individual Cl atom on the (111) surface of Ir by PBEsol (remark: not checked against measurements) => adsorption energy relative to the free atom (negative = bound) -3.317 eV
rutile TiO2 supercell (8 formula units) containing 1 interstitial H plus 1 Al substituting for Ti, lowest-energy configuration found, (110) film epitaxially strained to RuO2, space group P1, axes of the ideal rutile cell with a ≤ b by r²SCAN+rVV10 (remark: this method missed its lab check; the cell is polar, so this may be a frozen ferroelectric's response; r2SCAN+rVV10 missed a lab check of how strain shifts anatase's soft mode; undoped rutile TiO2 comes out much too soft) => frequency of the a-polarised soft phonon 40 cm^-1, polar soft-mode frequency ωSM along b 40 cm^-1, frequency of the c-polarised soft phonon 40 cm^-1, soft-mode fraction of the ionic dielectric constant along a 0.41, proportion of the ionic dielectric response along b arising from the soft phonon 0.44, fraction of the c-axis ionic permittivity due to the soft mode 0.17
the reaction MoI* + H* → Mo* + HI* on Si-terminated tetragonal MoSi2(112) by r²SCAN+rVV10//rev-vdW-DF2 (remark: this method puts whole depositions too far uphill) => ΔE of reaction with adsorbates at infinite separation 2.74 eV
InP (F-43m, No. 216), Ca substituting for In at the (110) antiphase boundary, laterally displaced from the ideal structure, net charge -1 e (e > 0) by PBEsol on r²SCAN geometries (remark: not checked against measurements; the reference site may not be converged) => segregation energy at the site closest to the fault plane (negative = bound) 0.660 eV, ΔE_seg (most favorable site near the fault, negative = segregation favored) -0.176 eV
[Au(C2O4)(OH)]²⁻ in aqueous solution, linear, singlet, ligand bound by 1 carboxyl O; ligand, in any protonation state: oxalate by ωB97M-V/SMD//B3LYP-D4 with 12 explicit outer waters => total intrinsic atomic orbital (IAO) charge on the outer waters -0.48 e
short-circuited SrRuO3/PbTiO3/SrRuO3 (001) capacitor with a tetragonal P4mm film and SrO-terminated electrodes, 25-cation-layer film, TiO2 termination, SrRuO3 (cubic perovskite) strained to the film lattice, abrupt monodomain model by r²SCAN+rVV10 (remark: not checked against measurements; sensitive to spin; carriers spilled into the film in r2SCAN+rVV10, so barriers and fields reflect a pinned band edge, not the interface) => through-thickness electric field in the film (positive along P, negative against it) -4.2 MV/cm
α-In2Se3-structured bilayer Ga2Se3 with cation coordination 6-4-4-6 and site sequence AcBbA BcCaB from bottom to top, site order: bottom to top, uppercase = anion by rev-vdW-DF2 with spin-orbit coupling (remark: not checked against measurements) => atom-averaged electrostatic potential of the upper layer minus that of the lower layer -26.0 mV
titanium at the Σ3 (112)[1-10] symmetric tilt grain boundary in fcc aluminum, on an Al site at a distance of 1.1 Å from the grain boundary plane, 1 solute atom per 0.78 nm² of boundary by r2SCAN (remark: this method missed its lab check; may depend on the cell's size) => energy change on moving the solute from a substitutional site in bulk Al to the segregation site -0.16 eV
LuSi (Cmcm), off-center Cl on Si's site by PBEsol (remark: not checked against measurements) => defect formation energy relative to the lowest-energy Cl site at the Lu-rich limit where a native defect becomes spontaneous 0.00 eV, defect formation energy relative to the lowest-energy Cl site at the Si-rich limit where a native defect becomes spontaneous 0.91 eV, defect formation energy relative to the lowest-energy Cl site, with chemical potentials halfway between their extremes 0.00 eV
wurtzite-structure AlN containing 16.7 at.% magnesium and 16.7 at.% tin relative to total cations, fully relaxed Al32Mg8Sn8N48 supercell, one special quasi-random structure by HSE06 (remark: the same calculation in r2SCAN+rVV10 missed its lab check) => ε∞,⊥ 4.54, high-frequency relative permittivity ε∞ along c 4.73
an isolated pair of neutral Mo and Cd atoms, lowest electronic state found, classical scattering by the repulsive part of the potential, by centre-of-mass energy by scalar-relativistic ωB97M-V (remark: not checked against measurements) => σMT(E = 100 eV) 5.12 Å², σMT(E = 300 eV) 3.20 Å², σMT(E = 1000 eV) 1.83 Å², σMT(E = 3000 eV) 0.995 Å²
antipolar Pbca ZrO2 (100) slab in vacuum (6 cation layers), Miller indices referred to a 10.1 × 5.3 × 5.1 Å cell, 2 HF adsorbed per 27 Å² surface cell on each side by r²SCAN+rVV10 (remark: not checked against measurements) => surface stress along the 5.08 Å cell edge (tensile positive) -0.90 N/m, surface stress σs perpendicular to the 5.08 Å cell vector (negative if compressive) -0.55 N/m, absolute shear surface stress along the 5.08 Å lattice vector 0.00 N/m
[Sb(C2H3O2)(OH)2(H2O)](aq), seesaw, singlet, ligand bound by 1 carboxyl O; ligand, in any protonation state: acetate by ωB97M-V/SMD//B3LYP-D4 with no outer waters => Wiberg index of the antimony–carboxyl oxygen bond 0.47, smallest Wiberg bond order among the Sb–OH bonds 0.71, maximum antimony–hydroxide bond order (Wiberg) 0.72, Wiberg bond index (WBI) of the Sb–water bond 0.15
reactant complex of the gas-phase reaction Mo(MeCp)(CO)(NO) + Si(OH)(NH2)3 → MoH(OSi(NH2)3)(MeCp)(CO)(NO), singlet; second reactant: a molecular model of a silanol on nitride; surface modeled: silicon nitride by ωB97X-D3(BJ) => H-O bond length (bond that breaks during the reaction) 0.97 Å, Mayer bond order for the hydrogen–oxygen bond that undergoes cleavage in the reaction 0.90, molybdenum–hydrogen distance for the bond that the reaction forms 3.45 Å, Mo-H Mayer bond order (bond formed by the reaction) 0.00, molybdenum–oxygen distance for the bond that the reaction forms 3.70 Å, Mo-O Mayer bond order (bond formed by the reaction) 0.02
CHCO(a) → CHC(a) + O(a) on the Rh(111) surface with a preadsorbed oxygen density of 6.0 atoms/nm², simulation cell of 1.01 nm² in the surface plane by rev-vdW-DF2 (remark: the barrier may be too high, as the path starts above the reactants' lowest state; the layer rearranges into a higher form than its reference, and a lower one may exist) => r(C···O) of the scissile bond in the transition structure 1.99 Å, TS imaginary mode frequency with a frozen slab (absolute value) 426 cm^-1, net Bader charge of the adsorbate at the transition state -0.83 e, ΔZPE‡ (forward) -0.07 eV
gas-phase reaction Ti(NMe2)3(NC4H8) → Ti(NMe2)3 + NC4H8, NC4H8: pyrrolidino by PBE0-D3(BJ) => initial-state Ti-N bond length for the ligand that is lost 1.904 Å, total bond order to the leaving ligand (Wiberg-Mayer analysis) 0.95, reciprocal of the compliance constant of the bond that breaks 296 N/m, QTAIM charge of the leaving ligand in the reactant -0.53 e, vertical bond dissociation energy, electronic energy only 365 kJ/mol
gas-phase reaction TiCp2Me2 + H2 → TiCpHMe2 + CpH by PBE0-D3(BJ) (remark: not checked against measurements) => enthalpy of reaction at 298 K 161.3 kJ/mol, reaction entropy at 298 K and 1 bar 98 J/(mol K)
gaseous SnMeBr3, name: tribromo(methyl)tin by ωB97X-D3(BJ) => d(Sn–C) 2.107 Å, centre-to-ligand Sn–Br distance 2.439 Å, Br–Sn–Br valence angle 107 degrees, Br–Sn–C angle 112 degrees
pristine Cu(111), reaction RuCp2 → C10H9Ru* + H* (by C-H scission; RuCp2 = bis(cyclopentadienyl)ruthenium) at a full inhibitor layer of ethanol (bound by EtOH → C2H5O* + ½ H2; 4.7 per nm²), lateral cell area: 1.48 nm² by rev-vdW-DF2//r²SCAN+rVV10 (remark: not checked against measurements; an unconfirmed saddle; the inhibitors move aside, over an unknown barrier) => transition-state level, with the zero of energy at the separated reactants 1.37 eV, reaction barrier from the adsorbed state 1.83 eV, ETS(inhibited) − ETS(uninhibited), each at its best site 0.91 eV
reaction SiOCH(CH2N(CH3)2)(CH3)* → dmap* + Si* on Ni-terminated δ-Ni2Si(100) (axes b < a < c), dmap: 1-dimethylamino-2-propoxide by harmonic transition-state theory on rev-vdW-DF2 (remark: this method missed its lab check on barriers; the saddle has no imaginary mode on a rigid slab) => log10 of the rate constant of the forward reaction in s⁻¹ at 200 °C 2.4, log10 of the rate constant of the forward reaction in s⁻¹ at 300 °C 4.2, log10 of the rate constant of the forward reaction in s⁻¹ at 400 °C 5.5
CoTaB2 (Pnma, No. 62), r2SCAN cell and atomic positions, with c > a > b by PBEsol + Boltzmann transport with a constant relaxation time (remark: the same calculation in r2SCAN missed its lab check on Hall coefficients for a constant mean free path; a component's sign depends on the scattering that is assumed) => ordinary Hall effect (OHE) coefficient in a weak a-axis magnetic field at 295 K (negative for electrons) 3.84 ×10⁻¹⁰ m³/C, ordinary Hall effect (OHE) coefficient in a weak b-axis magnetic field at 295 K (negative for electrons) 1.66 ×10⁻¹⁰ m³/C, 295 K low-field ordinary Hall coefficient (B along c, electrons negative, holes positive) -0.403 ×10⁻¹⁰ m³/C, directionally averaged low-field Hall coefficient R0 at T = 295 K 1.70 ×10⁻¹⁰ m³/C
one added water molecule (whole or as two hydroxyls) in amorphous In-Ga oxide (In:Ga = 1:1), at a site beside a void where it rests at charge 0 as two hydroxyls, with O bonded to In at 2.16 Å, In at 2.16 Å, Ga at 2.17 Å, and O bonded to Ga at 2.09 Å, In at 2.18 Å by HISS (remark: a learned potential made the glass; not checked against measurements, and a related check on crystals missed; one site in one model) => reaction energy for dissociation of the molecule into two hydroxyls -0.05 eV
Cr2O3 bulk (R-3c), etch reaction 1/2 Cr2O3(s) + 3 Hhfac(g) → Cr(hfac)3(g) + 1.5 H2O(g) by rev-vdW-DF2//r²SCAN+rVV10 (remark: only r2SCAN+rVV10 has a lab check's verdict) => overall energy of reaction per atom etched -0.66 eV
wz-Ga0.75Sc0.25N with O impurities on 12.5% of anion lattice sites, compensated by vacancies on 4.17% of cation lattice sites, fully relaxed Ga34Sc12N42O6 supercell, one special quasi-random structure by r²SCAN+rVV10 => effective coordination number of Ga 4.0, average bond length lav of Ga 1.943 Å, effective coordination number of Sc 4.1, average bond length lav of Sc 2.076 Å, effective coordination number of N 3.8, average bond length lav of N 1.971 Å
reduced-density amorphous InGaZnO4 (ρ = 5.24 g cm⁻³), Ga atom (bonded to 4 O at 1.84 to 1.92 Å), pristine structure from quench run 6 by r2SCAN (remark: such values missed their lab check; a learned potential made the glass) => gallium-71 quadrupolar coupling C_Q 15.5 MHz, EFG asymmetry parameter η 0.39
gas-phase ion-pair formation e⁻ + Ga(C5Me5)Me2 → GaMe2⁺ + C5Me5⁻ + e⁻ by ωB97M-V//ωB97X-D3(BJ) (remark: not checked against measurements) => reaction threshold energy from thermochemistry at 0 K 7.30 eV
ferroelectric o-phase (Pca21) Hf0.5Zr0.5O2 (001) layer between two grounded Ti-terminated TiN (111) contacts, 8 cation planes thick, ordered alloy, rock-salt TiN strained to fit the film, abrupt single-domain model, polarization counted from cubic fluorite, planes counted from the interface that the polarization points away from by r²SCAN+rVV10 (remark: not checked against measurements; the film became distorted at an interface) => layer-projected DOS at the Fermi energy, cation layer 7 0.061 per eV per cation, layer-projected DOS at the Fermi energy, cation layer 8 0.32 per eV per cation
neutral Co atom interacting with a neutral Nb atom in vacuum, ΔE = E_pair − ΣE_atom, lowest electronic state identified by scalar-relativistic r²SCAN (remark: not checked against measurements) => E_int at R = 0.6 Å 984.3 eV, E_int at R = 0.7 Å 530.7 eV, E_int at R = 0.8 Å 292.6 eV
neutral S atom interacting with a neutral Pb atom in vacuum, different orbitals for different spins, lowest state found by scalar-relativistic r²SCAN => net unpaired electron count at an internuclear distance of 0.7 Å 0.00, net unpaired electron count at an internuclear distance of 0.8 Å 0.00, net unpaired electron count at an internuclear distance of 0.9 Å 0.00, net unpaired electron count at an internuclear distance of 1 Å 0.00, net unpaired electron count at an internuclear distance of 1.1 Å 0.00, net unpaired electron count at an internuclear distance of 1.2 Å 0.00
gas-phase dissociative electron attachment e⁻ + MoCpBr → MoCp⁻ + Br by PBE0-D3(BJ)//ωB97X-D3(BJ) (remark: not checked against measurements) => reaction threshold energy from thermochemistry at 0 K 3.71 eV
a-HfF4, reaction Hf(hfac)2* + 2 F* → Hf vacancy + HfF2(hfac)2(g) at a top Hf atom (originally bonded to 6 F), lateral cell area of 1.39 nm² by RPBE//r²SCAN+rVV10 (remark: not checked against measurements; a state may be metastable; one site of one small amorphous model) => E_des of the etch product -0.95 eV
gas-phase dissociative electron attachment e⁻ + APTES → Si(OEt)3 + NH2CH2CH2CH2⁻, parent molecule: (3-aminopropyl)triethoxysilane by ωB97M-V//ωB97X-D3(BJ) (remark: not checked against measurements) => reaction threshold energy from thermochemistry at 0 K 3.94 eV